Simulation summary

iridium (Fm-3m), Ti_Ir-N_i pair, 108-atom host supercell
functional: RPBE on rescaled r²SCAN geometries
remark: not checked against measurements
E_bind for the most energetically favourable geometry found (positive if bound): 0.317 eV

silicon, substitutional Pd impurity, most stable configuration of each charge state
functional: r²SCAN
remark: the spin is unsure
(0/-1) charge transition level above the VBM: 0.70 eV
pressure coefficient of the (0/-1) charge transition level with respect to the valence band edge: -1 meV/GPa
d[EC − ε(0/-1)]/dP: -17 meV/GPa
experiment: Si (Fd-3m): defect level above the valence band = 0.34 eV (for Pd, acceptor)

gas-phase dissociative ionization e⁻ + PhNMe2 → C8H10N (SMILES [CH2]N(C)c1ccccc1) + H⁺ + 2 e⁻, parent molecule: N,N-dimethylaniline
functional: ωB97M-V//ωB97X-D3(BJ)
reaction threshold energy from thermochemistry at 0 K: 17.26 eV

rutile (titanium dioxide), vacancy on the O sublattice, charge +1, spin 1/2, about Cs symmetry, nucleus: O with 3 Ti at 1.75 to 2.03 Å, 2.03 Å from the atom with the most spin
functional: HSE
remark: the defect's images may have set the spin's place; its structure isn't quite that of the measured centre
smallest-magnitude principal value of the ¹⁷O hyperfine tensor: 1.33 MHz
principal component of A(¹⁷O) with the second-largest magnitude: 7.34 MHz
¹⁷O A-tensor eigenvalue of largest magnitude: 9.80 MHz
core-polarisation term of the isotropic ¹⁷O HFCC: -1.36 MHz

Ca–Co pair (neutral atoms, isolated), lowest electronic state found, relative to the separated-atom limit
functional: scalar-relativistic ωB97M-V
remark: not checked against measurements
potential energy of interaction with the atoms 1.1 Å apart: 36.28 eV
potential energy of interaction with the atoms 1.2 Å apart: 21.76 eV
potential energy of interaction with the atoms 1.3 Å apart: 12.86 eV
potential energy of interaction with the atoms 1.4 Å apart: 7.636 eV
potential energy of interaction with the atoms 1.5 Å apart: 4.750 eV
potential energy of interaction with the atoms 1.6 Å apart: 3.269 eV

clean Mo(110) surface, surface Mo atom (bonded to 10 Mo, and to C of the adsorbate; 0.1 Å above the adsorbate-free surface's top heavy atom) beside reacted COS (split into CO (on Mo) and S (on Mo)), coverage = 0.89/nm2
functional: r²SCAN+rVV10
remark: other products may be lower
minimum Mo–Mo bond length: 2.69 Å
Mo-Mo bond length (max): 3.17 Å
d(Mo–C_ads): 1.99 Å

Hf–Au pair (neutral atoms, isolated), lowest-lying state found, unrestricted orbitals
functional: scalar-relativistic r²SCAN
excess of α over β electrons at an interatomic distance of 0.45 Å: 3
excess of α over β electrons at an interatomic distance of 0.5 Å: 1
excess of α over β electrons at an interatomic distance of 0.6 Å: 1
excess of α over β electrons at an interatomic distance of 0.7 Å: 1
excess of α over β electrons at an interatomic distance of 0.8 Å: 3
excess of α over β electrons at an interatomic distance of 0.9 Å: 3

InGaZnO4 (amorphous, low density, 5.53 g/cm³), O atom (bonded to 1 In, 1 Ga and 2 Zn; 3.38 Å from the defect) at an O vacancy holding two H (charge 0; as two H on metals; the missing O was bonded to 2 In, 1 Ga and 1 Zn; nearest metals Ga at 1.7 Å, Zn at 2.1 Å, In at 2.5 Å, In at 2.8 Å and Ga at 2.9 Å)
functional: LAK on r²SCAN geometries
remark: such values missed their lab check; a learned potential made the glass
C_Q (e²qQ/h) of ¹⁷O: 3.56 MHz

tantalum nitride (P-6m2), free-standing [0001] nanowire (d = 1.07 nm), 24 atoms per unit cell, composition Ta12N12, T = 300 K, transport along the wire axis
functional: PBEsol on rescaled r²SCAN geometries
remark: not checked against measurements; functionals differ widely on its moments
ballistic electrical conductance for a chemical potential shift of -0.2 eV: 8.81 G₀
ballistic electrical conductance for a chemical potential shift of -0.1 eV: 9.67 G₀
ballistic electrical conductance for a chemical potential shift of +0.1 eV: 9.55 G₀
ballistic electrical conductance for a chemical potential shift of +0.2 eV: 8.59 G₀

SiCl3CH3 adsorbed on the Si-terminated NbSi2(10-12) surface
functional: rev-vdW-DF2
change in zero-point energy upon adsorption: 0.01 eV
net QTAIM charge on the adsorbate: -0.04 e
ΔΦ (after minus before adsorption) at one adsorbate per 1.53 nm²: 0.01 eV
highest harmonic vibrational frequency of the adsorbate: 3036 1/cm

clean α-Al2O3(0001) surface, ordered monolayer of the phosphonic acid C11H23O3P (R-PO(OH)2 → RPO3H* + H*, R = undec-10-enyl, H* on a surface anion), 2-molecule cell, 3.41 molecules/nm²
functional: r²SCAN+rVV10 on rev-vdW-DF2 geometries
remark: not checked against measurements; protons moved, so the layer isn't quite the equation's product; includes a rearrangement of the surface
reaction energy per molecule relative to the uncoated surface and gas-phase molecules (negative = favorable): -4.53 eV

Sc-doped wurtzite AlN with Sc on 33.3% of cation sites, (0001) film biaxially strained by +2%, one Al32Sc16N48 SQS, P reversal in 48 f.u., lowest path found, path unconstrained
functional: GGA-PBEsol
remark: not checked against measurements
energy barrier to polarisation reversal, ΔEb: 48.8 meV per formula unit

isolated neutral Ca–Ca atom pair, b = 0 trajectory on the lowest electronic state found, as a function of relative translational energy
functional: scalar-relativistic r²SCAN
remark: not checked against measurements
turning-point distance for a collision energy of 1 eV: 2.553 Å
turning-point distance for a collision energy of 3 eV: 2.053 Å
turning-point distance for a collision energy of 10 eV: 1.650 Å
turning-point distance for a collision energy of 30 eV: 1.319 Å
turning-point distance for a collision energy of 100 eV: 0.973 Å
turning-point distance for a collision energy of 300 eV: 0.723 Å

gas-phase reaction HfCp2I2 → HfCp2I + I
functional: a collision-limit estimate on PBE0-D3(BJ)
remark: not checked against measurements
log10 of the upper limit to the high-pressure-limit rate constant (s⁻¹) at 200 °C: -16.4
log10 of the upper limit to the high-pressure-limit rate constant (s⁻¹) at 300 °C: -10.6
log10 of the upper limit to the high-pressure-limit rate constant (s⁻¹) at 400 °C: -6.5

amorphous indium gallium oxide with an atomic In:Ga ratio of 1:5, O atom (neighbours Ga at 1.77 Å (which has 4 O), Ga at 1.80 Å (4 O); 2.2 Å from the defect) at an O vacancy (charge +2; the missing O was bonded to 1 In and 2 Ga; nearest metals Ga at 2.0 Å, In at 2.4 Å, Ga at 2.5 Å, Ga at 3.4 Å and Ga at 3.7 Å)
functional: HSE06 ΔSCF on r²SCAN geometries
remark: not checked against measurements; a learned potential made the glass; the structure isn't a minimum in HSE06; includes a lasting rearrangement of the glass; without the cell's charged background, about 0.2 eV higher per unit of positive charge
O 1s core-level shift (CLS) from the mean O binding energy in the pristine film: -0.68 eV

isolated slab with 8 metal-atom layers built from bulk ferroelectric Pca21 Hf0.5Zr0.5O2 in the (110) orientation, polar axis: c, ordering: alternate Hf and Zr planes, adsorbate loading per face: 1 H2O per 37 Å²
functional: LDA on r²SCAN+rVV10 geometries
remark: not checked against measurements; sensitive to the arrangement of H
absolute vacuum-level difference between the two surfaces: 0.00 eV

rearranged form of amorphous Si3N4 with NH2 and NH, recoil ejection of NH2 from the surface, kick along the outward normal to the group NH2 as a whole, which has 1 N-Si bond to the surface and whose N lies 0.75 Å below the highest atom, 1.16 nm² cell at 0 K, one trajectory after a recoil of 6.206 eV
functional: r²SCAN molecular dynamics
remark: a learned potential made the glass
maximum restoring force on NH2: 4.53 eV/Å
outward normal displacement Δz of NH2 at the force maximum: 0.440 Å
angle between the NH2 velocity and the surface normal at the moment of escape: 32 °
in-plane centre-of-mass kinetic energy of the NH2 group as it comes free: 0.17 eV
internal (rotational + vibrational) kinetic energy of the ejected NH2 as it comes clear: 0.07 eV
E_kin of the slab at the instant the ejected NH2 clears the surface: 0.26 eV

aq. reaction producing Si(OH)(GeH3)(OSiH3)2 + GeH4 from H2O + Si(GeH3)2(OSiH3)2, 1 M undissociated species in pure water, implicit solvent only
functional: PBE0-D3(BJ)/SMD//B3LYP-D4
remark: checked against only a few measurements
Gibbs free energy of reaction at 25 °C: -94.2 kJ/mol

the gas-phase reaction V(OEt)4 → V(OH)(OEt)3 + C2H4
functional: ωB97M-V//PBE0-D3(BJ)
remark: not checked against measurements
heat of reaction at 298 K (ΔH, negative if exothermic): 65.6 kJ/mol
G(products) − G(reactants) at 298 K and 1 bar: 16 kJ/mol
G(products) − G(reactants) at 500 K and 1 bar: -19 kJ/mol
G(products) − G(reactants) at 700 K and 1 bar: -55 kJ/mol

Be-substituted InP (F-43m, 3.12% Be occupancy on the In site, 6.1×10²⁰ cm⁻³), periodically arranged neutral impurities, cell dimensions from r2SCAN+rVV10 for the undoped crystal, no spin-orbit interaction
functional: r²SCAN
remark: not checked against measurements
impurity potential seen by holes 0.23 eV from EV at a crystal momentum transfer of 0.53 Å⁻¹ (rms matrix element × V_cell): 34 eV Å³

a-SiO2 (4.1 OH/nm²), WCl5 adsorbed on a full inhibitor layer of bis(dimethylamino)dimethylsilane (bound by SiMe2(NMe2)2 + H* → SiC4H12N* + C2H7N; 2.1 per nm²), A = 1.45 nm² per cell
functional: r²SCAN+rVV10
remark: one patch of a glass that a learned potential made; the slab has a lower form
minimum W(molecule)–N(inhibitor) distance: 2.44 Å
z(W, precursor) − z(top heavy atom, undisturbed layer): 2.2 Å
Bader net charge of the adsorbate: -0.16 e

SiF3CH3 adsorbed on the Ni/Si termination of NiSi(111)
functional: rev-vdW-DF2
remark: this method missed its lab check on binding energies
G_ads (harmonic), 10 Pa, 200 °C: 0.82 eV
G_ads (harmonic), 10 Pa, 300 °C: 1.04 eV
G_ads (harmonic), 10 Pa, 400 °C: 1.26 eV

F atom loss from gaseous SbH2F to form SbH2
functional: B2GP-PLYP-D3(BJ)//ωB97X-D3(BJ)
remark: not checked against measurements
dissociation energy at 0 K: 4.30 eV

an isolated pair of neutral Sn and Tl atoms, lowest electronic state found, positive if the Tl end is positive
functional: scalar-relativistic r²SCAN
μ(R = 0.4 Å): 0.00 D
μ(R = 0.45 Å): -0.14 D
μ(R = 0.5 Å): 2.75 D
μ(R = 0.6 Å): -0.37 D
μ(R = 0.7 Å): -0.66 D
μ(R = 0.8 Å): -0.50 D